Simulation summary

We ran r2SCAN on HSE06 geometries on Os replacing Zr in monoclinic zirconium oxide in P21/c (charge 0, spin 1, about C1 symmetry, nucleus: O with 3 Zr at 2.07 to 2.15 Å, 2.81 Å from the atom with the most spin) and found that its ¹⁷O NQCC is 1.63 MHz and its atomic spin population (Voronoi partitioning) is 0.030 electrons.
When the reaction O-Si(SiCl3)Cl2* + OH → O-Si(SiCl3)Cl(OH)* + Cl (ligand's substitution by a radical; following O-H* + Si2Cl6 → O-Si(SiCl3)Cl2* + HCl; the grafted Si is bonded to one O of the surface; SiCl3 = trichlorosilyl) on α-cristobalite SiO2(101) with 4.9 single silanols per nm² (1.63 nm² cell) is calculated with r2SCAN+rVV10, the equilibrium length of the product's newly created Si-O bond is 1.62 Å.
We ran r2SCAN on extra O atom at an interstitial site near the amorphous Hf0.5Zr0.5O2/amorphous SiO2 interface (4.0 Å into the amorphous Hf0.5Zr0.5O2 from interface 1, bonded to 3 Hf + 1 O at charge +2, bonded to 1 Hf + 1 Si at charge -2) (remark: one site in one model; the glass itself may hold the carrier; includes a wider rearrangement of the stack; the defect moves or rebonds away from this site; not converged with the cell's size; its depth differs with its charge; the same calculation in HSE06 missed its lab check) and found that its 0/-2 trap level above the valence band edge of amorphous Hf0.5Zr0.5O2 is 0.65 eV.
When PtAl2 in Fm-3m (fluorite-type structure, in tension along [221], other stresses relaxed) is calculated with PBEsol (remark: not checked against measurements; in r2SCAN an instability sets in before the peak), the ε_eng at peak tensile stress is 30 %.
When monoclinic (P21/c) HfO2 with Sn on 6.25% of the cation sites (clamped to the polar phase's (001) plane at -2% biaxial strain, in its own lowest orientation, one quasi-random Hf30Sn2O64 cell) is calculated with r2SCAN+rVV10, the mean Bader net atomic charge on hafnium is 2.71 e.
We ran binary-encounter-Bethe (BEB) theory on G0W0 levels//ωB97X-D3(BJ) on gaseous SiH2Cl2 (name: dichlorosilane (DCS)) (remark: not checked against measurements) and found that its total EI cross section (100 eV) is 9.89 Å², its total EI cross section (200 eV) is 7.52 Å², its total EI cross section (500 eV) is 4.25 Å² and its total EI cross section (1000 eV) is 2.53 Å².
We ran PBEsol ΔSCF on r2SCAN+rVV10 geometries on a W atom (bonded to 6 F, and to N of the surface) of intact adsorbed WF6 on a-Si3N4 with 4.3 F/nm² and 4.3 NH/nm² (coverage 0.86 per nm²) (remark: not checked against measurements; one small patch, and a learned potential made the glass; the surface is metastable, as it has a lower form; at best metastable, as a reacted form is lower; less sure, as electrons probably drifted into a level that the hole pulls down; less sure for a transition metal in a compound) and found that its W 4f7/2 core-level shift with respect to W bound to 6 F atoms in gaseous WF6 is -3.07 eV.
When a Ga atom (bonded to 5 O; 3.50 Å from the defect) at interstitial H (charge -1; as H on metal; nearest metals Ga at 1.6 Å, In at 1.9 Å, Ga at 2.9 Å, In at 3.3 Å and Ga at 3.4 Å) in amorphous In-Ga-Zn-O (In:Ga:Zn = 2:3:1) is calculated with r2SCAN (remark: such values missed their lab check; a learned potential made the glass; usually not the lowest form at this charge; includes a lasting rearrangement of the glass), the NQCC C_Q for Ga-71 is -30.5 MHz and the electric-field-gradient (EFG) asymmetry η is 0.45.
When the gas-phase dissociative electron attachment e⁻ + HfCpBr2 → HfBr2⁻ + Cp is calculated with CCSD(T)//ωB97X-D3(BJ) (remark: not checked against measurements), the E_th (thermochemical, 0 K) is 3.25 eV.
We ran optB88-vdW on rev-vdW-DF2 geometries on an ordered monolayer of the aminosilane C16H21NSi (O-H* + R-SiMe2(NMe2) → O-SiMe2R* + HNMe2, R = biphenyl-4-yl) on hexagonal 4H-SiC(0001) with one OH per top-layer Si (2.04 molecules per nm², 1 per cell) (remark: not checked against measurements; on the hexagonally stacked one of this polytype's two terraces; the reference surface relaxed to a lower form) and found that its energy of reaction per attached molecule starting from the unfunctionalised substrate and the gas (negative if downhill) is -1.07 eV.
We ran detailed balance with unit sticking on RPBE//rev-vdW-DF2 on CH2CO/NiSi(010) (Ni/Si-terminated, axis convention b < a < c) (remark: the same calculation in rev-vdW-DF2 missed its lab check on binding energies) and found that its log10 k_des (s⁻¹) at 200 °C is 1.7, its log10 k_des (s⁻¹) at 300 °C is 4.6 and its log10 k_des (s⁻¹) at 400 °C is 6.5.
We ran DD-PBE0 on HSE06 geometries on Au on Si's site next to S on Si's site in diamond cubic Si in Fd-3m (charge +1, spin 1, about C3v symmetry, nucleus: Si with 4 Si at 2.35 to 2.36 Å, 5.93 Å from the atom with the most spin, mean of 6 alike) (remark: the ground state is unsure) and found that its atomic spin population (Voronoi partitioning) is 0.035 electrons.
When Ir in place of one Al atom 4.1 Å below the Al/Co-terminated CoAl(110) surface is calculated with rev-vdW-DF2, the height h of Ir above the top atoms of the bare surface is -4.07 Å, the Ir offset from the lattice site is 0.05 Å, the nearest Ir–Co separation is 2.48 Å, the nearest Ir–Al separation is 2.78 Å, the net Bader charge of Ir is -1.21 e and the maximum relaxation distance of any host atom is 0.09 Å.
When C on Al's site next to La on Al's site in alpha-Al2O3 in R-3c (charge -2, spin 1/2, about C1 symmetry, nucleus: Al with 3 O at 1.80 to 1.88 Å and 1 C at 2.11 Å, 2.11 Å from the atom with the most spin) is calculated with DD-PBE0 on HSE06 geometries (remark: the isotropic part lacks core polarization), the isotropic component of the aluminum-27 hyperfine interaction is 25.4 MHz and the ²⁷Al dipolar hyperfine coupling b (A_∥ = a_iso + 2b) is 3.84 MHz.
We ran r2SCAN on a complex of Mo replacing In and an In vacancy defect in bixbyite indium sesquioxide in Ia-3 (charge 0, on the In site with 6 O at 2.18 Å and the In site with 6 O at 2.13 to 2.23 Å) and found that its q_Bader(O) for one atom 1.4 Å from the defect center is -1.01 e, its q_Bader(O) for one atom 1.5 Å from the defect center is -1.14 e, its mean Bader charge on the 2 O atoms in the lower-valued of 2 groups at 2.8 Å from the defect centre is -1.25 e, its q_Bader(O) for one atom 2.8 Å from the defect center (higher of 2 distinct values at this distance) is -1.15 e, its q_Bader(In) for one atom 2.9 Å from the defect center is 1.92 e and its q_Bader(In) for one atom 3.0 Å from the defect center is 1.92 e.
We ran LDA on r2SCAN+rVV10 geometries on a ferroelectric Pca2_1 Hf0.5Zr0.5O2(001) film sandwiched between Ti-terminated TiN(111) electrodes under short-circuit conditions (8 cation planes thick, ordered alloy, rock-salt TiN strained to fit the film, abrupt single-domain model, polarization counted from cubic fluorite, with Zr in place of all the outermost cations at its top interface, polarized away from the top interface) (remark: the same calculation in HSE06 missed its lab check; the film became distorted at an interface) and found that its Φ_n (P pointing away from the interface) is 0.81 eV, its Schottky barrier for electrons Φ_Bn (P toward the contact) is 0.29 eV, its Schottky barrier for holes Φ_Bp (P away from the contact) is 3.14 eV and its hole injection barrier at the electrode to which the polarization points is 3.67 eV.